First-principles data

Q: What does r2SCAN+rVV10 give for ZnEt2 adsorbed on TiN(111), with a full layer of F in the places of the next N (coverage 1.08 per nm², intact) (remark: an idealized termination)?
A: The shortest adsorbate-surface Zn(ads)···F(surf) contact (non-bonded) is 2.91 Å.